{"formula": "trigonal Fe2Pd", "sg": "P-3m1", "xc": "DFT (PBEsol)", "magnetization M [Bohr magnetons per atom]": 1.93}
{"formula": "orthorhombic MoSiO4", "sg": "Cmmm", "case": "fixed MoGeO4 cell", "xc": "DFT (PBE)", "magnetization M [Bohr magnetons per atom]": 0.00}
{"formula": "tetragonal Mn6CuAlC2", "sg": "P4/mmm", "xc": "DFT (PBE)", "magnetization M [Bohr magnetons per atom]": 1.03}
{"formula": "rhombohedral Li2MnNb3O8", "sg": "R3m", "xc": "hybrid DFT (HSE06)", "magnetization M [Bohr magnetons per atom]": 0.14}
{"formula": "tetragonal K2CuFeBr6", "sg": "P4/mmm", "xc": "DFT (PBE)", "magnetization M [Bohr magnetons per atom]": 0.43}
{"formula": "MnZnO2", "sg": "P3m1", "case": "+3% biaxial strain in the (0001) plane", "xc": "DFT (PBE)", "magnetization M [Bohr magnetons per atom]": 1.24}
{"formula": "tetragonal Tl2MnGeTe4", "sg": "I-42m", "case": "under biaxial strain of -1.2% in the (001) plane", "xc": "DFT (PBEsol)", "magnetization M [Bohr magnetons per atom]": 0.00}
{"formula": "FePtPdNi", "sg": "Pmmm", "case": "+0.75% biaxial strain in the (010) plane", "xc": "LAK", "magnetization M [Bohr magnetons per atom]": 1.27}